| compound | space group | case | theory | remark | result |
|---|---|---|---|---|---|
| AgRuSc$_2$C | P4/mmm | - | r²SCAN | - | DOS within ~0.4 eV of E$_F$ 0.502 states/eV per atom |
| CuEuOSe(100) slab | P4/nmm | 7.8 Å thick film | r²SCAN | - | work function Φ 4.54 eV |
| Ga$_3$Sc$_9$O$_2$ | P$\bar{3}$m1 | Al$_{\mathrm{Ga}}$ (site 2 of 2), 1/6 substitution | HSE03 | - | DOS within ~0.4 eV of E$_F$ 0.761 states/eV per atom |
| AlZr$_3$C$_2$ MAX phase | P6$_3$/mmc | - | GGA-PBEsol | - | DOS within ~0.4 eV of E$_F$ 0.329 states/eV per atom |
| Al$_3$ZnY$_4$ | P4/mmm | - | HSEsol | - | DOS within ~0.2 eV of E$_F$ 0.354 states/eV per atom |
| Bi$_2$Ge$_3$O$_9$ | P6$_3$/m | W$_{\mathrm{Bi}}$, 1/4 substitution | GGA-PBEsol | - | total spin magnetic moment of the cell 3 μB |
| AlMoSr$_4$O$_8$ | Cmmm | V$_{\mathrm{O}}^{0}$ (next to 1 Mo), 28 atoms/cell | GGA-PBEsol | doubtful: differences from other cells or methods may come from unequal k-meshes, smearings or other settings | max. atomic spin moment m$_s$ 1.032 μB |
| InAg$_2$Mg$_8$ | Imm2 | Cd$_{\mathrm{In}}$, 1/4 substitution | r²SCAN | - | unit-cell parameter a 4.741 Å; b 14.14 Å; lattice constant c 6.901 Å; avg. dopant–NN distance (9 neighbors) 2.948 Å; per-atom volume change ΔV/V$_0$ -0.293 % |
| Li2TiN2 | P-3m1 | neutral Ti vacancy, 45-atom cell, from the pure elements | GGA-PBEsol | doubtful | formation enthalpy 10.83 eV |
| CrKSeTe(11$\bar{2}$0) slab | R3m | 7.9 Å thick film | DFT-LDA | - | work function Φ 3.74 eV |
| rocksalt scandium monoselenide | - | Ge$_{\mathrm{Sc}}$, 1/16 substitution | GGA-PBEsol | - | substitution energy 3.31 eV |
| Ni$_3$PdPtFe$_3$ | P4mm | Ag$_{\mathrm{Pd}}$, 1/4 substitution | SOGGA11 | doubtful: it includes the strain energy of another functional's geometry | substitution energy 1.07 eV |
| Si2CN4 | Aea2 | Mn substituting for Si, 25% Mn | r²SCAN | - | total spin magnetic moment of the cell 3 μB |
| BiAg$_5$Mg$_4$ | P4/mmm | - | PET-OMat-S (machine-learned potential) | - | mean atomic volume 19.9 Å3/atom |
| Al$_4$CuAg$_2$Ir | P3m1 | Ir$_{\mathrm{Al}}^{0}$ (next to 3 Ir), relative to the pure elements, supercell of 32 atoms | GGA-PBEsol | - | formation enthalpy 1.40 eV |
| CuAg$_3$F$_8$ | R$\bar{3}$m | Au$_{\mathrm{Cu}}$, 1/4 substitution | PET-OMat-S (machine-learned potential) | - | substitution energy 2.04 eV |
| Au5SiSb | P4/mmm | Pt substituting for Au (12-fold site), 1 in 20 | HSE | - | DOS within ~0.4 eV of E$_F$ 0.237 states/eV per atom |
| zirconium(IV) telluride | P6$_3$mc | Y$_{\mathrm{Zr}}$, Y doping level: 25% | rSCAN | - | DOS within ~0.4 eV of E$_F$ 0.323 states/eV per atom |
| Hf4SiN3 | P63/mmc | - | HSE | - | DOS within ~0.4 eV of E$_F$ 0.311 states/eV per atom |
| LiCu2TaSe4 | P-42m | Hf substituting for Ta, 1 in 4 | vdW-DF-C09 | doubtful: it includes the strain energy of another functional's geometry | substitution energy -0.42 eV |
| Ti$_2$WSi$_2$C$_5$ | R3m | - | r²SCAN+SOC | doubtful: the average over energy may be far from the value at the Fermi level itself, and can even change the other way | DOS within ~0.4 eV of E$_F$ 0.259 states/eV per atom |
| HfNb2Cr2N5 | R3m | - | HSE | - | max. atomic spin moment m$_s$ 2.619 μB |
| rubidium hexaiodopalladate(IV) | I4/m | (101) slab, 12.7 Å thick film | HSE | - | conduction band minimum below the vacuum level 5.04 eV |
| ZrBi$_3$Na$_3$S$_8$ | R$\bar{3}$m | - | HSE | - | mean atomic volume 24.8 Å3/atom |